r²SCAN+U gives rhombohedral Cu2InMoO4 (R-3m, no. 166) (temperature: 300) (remark: without scattering by spins) a r2SCAN+U Boltzmann-transport lattice thermal conductivity κ_l along the highest-κ direction at 300 K of 29.84 W/m-K, an orientation-averaged κ_ph at 300 K with all elements monoisotopic (Boltzmann transport, r2SCAN with a Hubbard U correction) of 26.04 W/m-K, a κ_L along a at 300 K (BTE, r2SCAN+U) of 22.63 W/m-K, a lattice contribution to the thermal conductivity along b at 300 K (Peierls–Boltzmann equation, r2SCAN with a Hubbard U correction) of 22.63 W/m-K and a c-axis lattice thermal conductivity at 300 K from the Boltzmann transport equation with r2SCAN+U of 29.84 W/m-K.

r²SCAN+U gives rhombohedral CuZnVO4 (R-3, no. 148) (temperature: 300) a r2SCAN+U Boltzmann-transport lattice thermal conductivity κ_l along the highest-κ direction at 300 K of 0.94 W/m-K, an orientation-averaged κ_ph at 300 K with all elements monoisotopic (Boltzmann transport, r2SCAN with a Hubbard U correction) of 0.88 W/m-K, a four-phonon scattering fraction for heat-carrying modes at 300 K from the Boltzmann transport equation with r2SCAN+U of 22.3 %, a MFP above which phonons contribute half of κ_L at 300 K from the Boltzmann transport equation with r²SCAN+U of 9.5 nm, a κ_L along a at 300 K (BTE, r2SCAN+U) of 0.84 W/m-K and a lattice contribution to the thermal conductivity along b at 300 K (Peierls–Boltzmann equation, r2SCAN with a Hubbard U correction) of 0.84 W/m-K.

r²SCAN+U predicts that tetragonal manganese(IV) fluoride (MnF4) (I41md, no. 109) (temperature: 300) (remark: without scattering by spins) has a r2SCAN+U Boltzmann-transport lattice thermal conductivity κ_l along the highest-κ direction at 300 K of 9.04 W/m-K, an orientation-averaged κ_ph at 300 K with all elements monoisotopic (Boltzmann transport, r2SCAN with a Hubbard U correction) of 7.91 W/m-K, a κ_L along a at 300 K (BTE, r2SCAN+U) of 9.04 W/m-K, a lattice contribution to the thermal conductivity along b at 300 K (Peierls–Boltzmann equation, r2SCAN with a Hubbard U correction) of 9.04 W/m-K and a c-axis lattice thermal conductivity at 300 K from the Boltzmann transport equation with r2SCAN+U of 5.67 W/m-K.

r²SCAN+U predicts that tetragonal K2ZnV2O7 (P-421m, no. 113) (temperature: 300) has a r2SCAN+U Boltzmann-transport lattice thermal conductivity κ_l along the highest-κ direction at 300 K of 1.18 W/m-K, an orientation-averaged κ_ph at 300 K with all elements monoisotopic (Boltzmann transport, r2SCAN with a Hubbard U correction) of 1.00 W/m-K, a four-phonon scattering fraction for heat-carrying modes at 300 K from the Boltzmann transport equation with r2SCAN+U of 22.2 %, a MFP above which phonons contribute half of κ_L at 300 K from the Boltzmann transport equation with r²SCAN+U of 9.6 nm, a κ_L along a at 300 K (BTE, r2SCAN+U) of 1.18 W/m-K and a lattice contribution to the thermal conductivity along b at 300 K (Peierls–Boltzmann equation, r2SCAN with a Hubbard U correction) of 1.18 W/m-K.

r²SCAN+U gives trigonal NiAs2O6 (P-31m, no. 162) (temperature: 300) (remark: without scattering by spins) a r2SCAN+U Boltzmann-transport lattice thermal conductivity κ_l along the highest-κ direction at 300 K of 26.18 W/m-K, an orientation-averaged κ_ph at 300 K with all elements monoisotopic (Boltzmann transport, r2SCAN with a Hubbard U correction) of 22.71 W/m-K, a κ_L along a at 300 K (BTE, r2SCAN+U) of 26.18 W/m-K, a lattice contribution to the thermal conductivity along b at 300 K (Peierls–Boltzmann equation, r2SCAN with a Hubbard U correction) of 26.18 W/m-K and a c-axis lattice thermal conductivity at 300 K from the Boltzmann transport equation with r2SCAN+U of 15.18 W/m-K.

r²SCAN+U gives Y2NiGeO6 (P21/c) (temperature: 300) (remark: without scattering by spins) a r2SCAN+U Boltzmann-transport lattice thermal conductivity κ_l along the highest-κ direction at 300 K of 7.55 W/m-K, an orientation-averaged κ_ph at 300 K with all elements monoisotopic (Boltzmann transport, r2SCAN with a Hubbard U correction) of 7.26 W/m-K, a κ_L along a at 300 K (BTE, r2SCAN+U) of 7.25 W/m-K, a lattice contribution to the thermal conductivity along b at 300 K (Peierls–Boltzmann equation, r2SCAN with a Hubbard U correction) of 6.92 W/m-K and a c-axis lattice thermal conductivity at 300 K from the Boltzmann transport equation with r2SCAN+U of 7.49 W/m-K.

r²SCAN+U gives rhombohedral TmCuO2 (R-3m, no. 166) (temperature: 300) a r2SCAN+U Boltzmann-transport lattice thermal conductivity κ_l along the highest-κ direction at 300 K of 26.42 W/m-K, an orientation-averaged κ_ph at 300 K with all elements monoisotopic (Boltzmann transport, r2SCAN with a Hubbard U correction) of 23.65 W/m-K, a four-phonon scattering fraction for heat-carrying modes at 300 K from the Boltzmann transport equation with r2SCAN+U of 12.5 %, a MFP above which phonons contribute half of κ_L at 300 K from the Boltzmann transport equation with r²SCAN+U of 194.9 nm, a κ_L along a at 300 K (BTE, r2SCAN+U) of 21.86 W/m-K and a lattice contribution to the thermal conductivity along b at 300 K (Peierls–Boltzmann equation, r2SCAN with a Hubbard U correction) of 21.86 W/m-K.

r²SCAN+U gives monoclinic MnV2F6 (C2/m, no. 12) (temperature: 300) (remark: without scattering by spins) a r2SCAN+U Boltzmann-transport lattice thermal conductivity κ_l along the highest-κ direction at 300 K of 13.48 W/m-K, an orientation-averaged κ_ph at 300 K with all elements monoisotopic (Boltzmann transport, r2SCAN with a Hubbard U correction) of 7.96 W/m-K, a κ_L along a at 300 K (BTE, r2SCAN+U) of 5.88 W/m-K, a lattice contribution to the thermal conductivity along b at 300 K (Peierls–Boltzmann equation, r2SCAN with a Hubbard U correction) of 13.48 W/m-K and a c-axis lattice thermal conductivity at 300 K from the Boltzmann transport equation with r2SCAN+U of 4.87 W/m-K.

r²SCAN+U predicts that hexagonal nickel(II) dichromate (NiCr2O7) (P63/m, no. 176) (temperature: 300) (remark: without scattering by spins) has a r2SCAN+U Boltzmann-transport lattice thermal conductivity κ_l along the highest-κ direction at 300 K of 2.80 W/m-K, an orientation-averaged κ_ph at 300 K with all elements monoisotopic (Boltzmann transport, r2SCAN with a Hubbard U correction) of 2.82 W/m-K, a κ_L along a at 300 K (BTE, r2SCAN+U) of 2.80 W/m-K, a lattice contribution to the thermal conductivity along b at 300 K (Peierls–Boltzmann equation, r2SCAN with a Hubbard U correction) of 2.80 W/m-K and a c-axis lattice thermal conductivity at 300 K from the Boltzmann transport equation with r2SCAN+U of 2.79 W/m-K.

r²SCAN+U gives monoclinic sodium cuprate(III) (NaCuO2) (C2/m, no. 12) (temperature: 300) a r2SCAN+U Boltzmann-transport lattice thermal conductivity κ_l along the highest-κ direction at 300 K of 41.11 W/m-K, an orientation-averaged κ_ph at 300 K with all elements monoisotopic (Boltzmann transport, r2SCAN with a Hubbard U correction) of 19.16 W/m-K, a four-phonon scattering fraction for heat-carrying modes at 300 K from the Boltzmann transport equation with r2SCAN+U of 13.6 %, a MFP above which phonons contribute half of κ_L at 300 K from the Boltzmann transport equation with r²SCAN+U of 25.8 nm, a κ_L along a at 300 K (BTE, r2SCAN+U) of 6.07 W/m-K and a lattice contribution to the thermal conductivity along b at 300 K (Peierls–Boltzmann equation, r2SCAN with a Hubbard U correction) of 41.11 W/m-K.

r²SCAN+U gives cubic Lu2Mn2O7 (Fd-3m, no. 227) (temperature: 300) (remark: without scattering by spins) a r2SCAN+U Boltzmann-transport lattice thermal conductivity κ_l along the highest-κ direction at 300 K of 4.47 W/m-K, an orientation-averaged κ_ph at 300 K with all elements monoisotopic (Boltzmann transport, r2SCAN with a Hubbard U correction) of 4.47 W/m-K, a κ_L along a at 300 K (BTE, r2SCAN+U) of 4.47 W/m-K, a lattice contribution to the thermal conductivity along b at 300 K (Peierls–Boltzmann equation, r2SCAN with a Hubbard U correction) of 4.47 W/m-K and a c-axis lattice thermal conductivity at 300 K from the Boltzmann transport equation with r2SCAN+U of 4.47 W/m-K.

r²SCAN+U predicts that triclinic Ca2CuWO6 (P-1, no. 2) (temperature: 300) (remark: without scattering by spins) has a r2SCAN+U Boltzmann-transport lattice thermal conductivity κ_l along the highest-κ direction at 300 K of 4.06 W/m-K, an orientation-averaged κ_ph at 300 K with all elements monoisotopic (Boltzmann transport, r2SCAN with a Hubbard U correction) of 3.46 W/m-K, a κ_L along a at 300 K (BTE, r2SCAN+U) of 3.21 W/m-K, a lattice contribution to the thermal conductivity along b at 300 K (Peierls–Boltzmann equation, r2SCAN with a Hubbard U correction) of 2.95 W/m-K and a c-axis lattice thermal conductivity at 300 K from the Boltzmann transport equation with r2SCAN+U of 4.04 W/m-K.